Calculated properties

Task: estimate the DFT (PBEsol) result for Ta replacing Ti (Ta_{Ti}) (site 2 of 2) in Zr2Ti3VC6 [No. 123] (1 out of 12).
Answer: substitution energy -0.15 eV

Q: What does hybrid DFT (HSE06) give for Rh replacing Zn (RhZn) in chalcopyrite ZnSnAs2 (1 out of 8) (remark: doubtful: it includes the strain energy of another functional's geometry)?
A: The substitution energy is 1.27 eV.

Q: What does DFT (PBEsol) give for Se replacing Si (SeSi) in zircon-type ZrSiO4 (1 out of 6)?
A: The substitution energy is 7.86 eV.

Task: estimate the DFT (r2SCAN) result for Al replacing B (AlB) in Sc2Rh5GaB2 [No. 127] (1 out of 8).
Answer: substitution energy 0.79 eV

Q: What does DFT (PBEsol) give for N replacing S (NS) in Cu2GeS2Te [No. 44] (1 out of 10)?
A: The substitution energy is 1.94 eV.

Task: estimate the DFT (r2SCAN) result for Si replacing Ge (SiGe) (site 2 of 3) in Ti3Ta3Ge4 [No. 5] (1 out of 12).
Answer: substitution energy -0.49 eV

Task: estimate the rVV10 result for P replacing Se (PSe) (site 2 of 3) in Ga8TeSe3S4 [No. 1] (1 out of 6).
Answer: substitution energy 1.26 eV

Q: What does DFT-LDA give for Se replacing O (SeO) in modified-fluorite RuO2 (1 out of 32) (remark: doubtful: it includes the strain energy of another functional's geometry)?
A: The substitution energy is 4.57 eV.